Simulation summary

compound, symmetry, theory, remark, result
Sr2PtCu, No. 160, PBEsol, -, volume per atom 30.9 Å3/atom
TaNbRu6, No. 123, r2SCAN, -, cell parameter a 3.872 angstrom; length of lattice vector c 7.743 angstrom; ρ_calc 12.59 g cm⁻³; mean nearest-neighbour distance 2.736 angstrom
Sn3SeTe2, No. 156, HSE06, -, theoretical energy gap 0.35 eV
MgNa2SnSSe3, No. 8, PBEsol, -, bulk elastic modulus 31 GPa
Rb3K3OTe2, No. 42, MS0, -, formation energy -1.10 eV atom⁻¹
MgTaRu2, No. 123, MACE-MPA-0 (machine-learned potential), -, volume per atom 15.7 Å3/atom
KNaIn2I4, P2/m, PET-OMAD-S (machine-learned potential), -, volume per atom 39.1 Å3/atom
Mn3Co, No. 47, PBEsol, doubtful, cell parameter a 2.451 angstrom; lattice parameter b 3.449 angstrom; length of lattice vector c 4.918 angstrom; ρ_calc 8.938 g cm⁻³; mean nearest-neighbour distance 2.443 angstrom
VRuPtPd, No. 47, HSE06, -, minimum optical phonon frequency ω_min at the Γ point (imaginary modes negative) 36.80 cm^-1
Lu2BiSbO6, No. 146, HSE06, doubtful: it includes the strain energy of another functional's geometry, formation energy -2.43 eV atom⁻¹
SrGaAlTe4, No. 125, mBEEF, -, formation energy -0.93 eV atom⁻¹
KLiMgS2, No. 119, HSE06, -, theoretical energy gap 4.20 eV